Formula	Case	Method	Remark	Total EI cross section (10 eV) [Å²]	Total EI cross section (12 eV) [Å²]	Total EI cross section (15 eV) [Å²]	Total EI cross section (20 eV) [Å²]	Total EI cross section (30 eV) [Å²]	Total EI cross section (50 eV) [Å²]
gaseous Ga(MeCp)Me2	name: dimethyl(methylcyclopentadienyl)gallium	binary-encounter-Bethe (BEB) theory on G0W0 levels//ωB97X-D3(BJ)	not checked against measurements	0.736	1.85	4.51	10.1	18.0	24.1
gaseous CrCl	name: chromium monochloride	binary-encounter-Bethe (BEB) theory on G0W0 levels//ωB97X-D3(BJ)	not checked against measurements	0.248	1.00	2.46	4.32	6.56	8.20
gaseous TeH(SMe)	name: hydrido(methanethiolato)tellurium	binary-encounter-Bethe (BEB) theory on G0W0 levels//ωB97X-D3(BJ)	not checked against measurements	0.609	1.77	3.82	7.03	11.0	13.3
gaseous W(CO)5(N2)	name: pentacarbonyl(dinitrogen)tungsten	binary-encounter-Bethe (BEB) theory on G0W0 levels//ωB97X-D3(BJ)	not checked against measurements	1.04	2.09	3.48	7.68	15.0	21.6